| Formula | System | Functional | Remark | Result |
|---|---|---|---|---|
| amorphous Ga-Zn oxide (Ga:Zn = 2:1) | O atom (neighbours Ga at 1.83 Å (which has 5 O), Ga at 1.92 Å (4 O), Zn at 1.99 Å (5 O); 2.48 Å from the defect) at interstitial H (charge -1; as H on metal; nearest metals Ga at 1.7 Å, Ga at 1.8 Å, Zn at 2.7 Å, Zn at 3.0 Å and Ga at 3.1 Å) | r2SCAN ΔSCF | not checked against measurements; a learned potential made the glass; usually not the lowest form at this charge; without the cell's charged background, about 0.2 eV higher per unit of positive charge | core-level O 1s binding-energy shift (relative to its element's mean in the defect-free film) -0.81 eV |
| SiO2/Si0.5Ge0.5(001) strained to Si | O atom (bonded to 2 Si at 1.62 to 1.64 Å with an angle of 132°; 3.1 Å from the defect's centre; 2.9 Å into the amorphous SiO2 from the interface) at an O vacancy (charge 0; 0.2 Å into the Si0.5Ge0.5 from the interface) in a stack | r2SCAN ΔSCF on HSE06 geometries | atoms' shifts narrowly missed their lab check; one small model of the interface; the alloy is an ordered stand-in | core-level O 1s binding-energy shift (relative to the same atom without the defect) 0.03 eV |
| bare (100)-oriented copper surface | O atom (bonded to 2 H, and to Cu of the surface) of intact adsorbed H2O, coverage = 0.99/nm2 | r2SCAN ΔSCF on r2SCAN+rVV10 geometries | not checked against measurements | core-level O 1s binding-energy shift (relative to O bonded to 2 H in gaseous H2O, after adding the adsorbate-free surface's work function) -1.93 eV; initial-state part of the O 1s shift (relative to O bonded to 2 H in gaseous H2O, after adding the adsorbate-free surface's work function) 1.90 eV; final-state (screening) part of the O 1s shift (relative to O bonded to 2 H in gaseous H2O, after adding the adsorbate-free surface's work function) -3.83 eV |
| bare hexagonal La2O3(0001) | surface O atom (bonded to 4 La; 0.8 Å below the adsorbate-free surface's top heavy atom) beside reacted HCOOH (split into CHO2 (on La) and H (on O)), coverage 0.83 per nm² | HSE06 ΔSCF on r2SCAN+rVV10 geometries | its lab check passed, but had no case like this; the substrate's O line converged slowly; other products may be lower; a little less sure, as it converged slowly | core-level O 1s binding-energy shift (relative to the substrate's own line) -0.10 eV |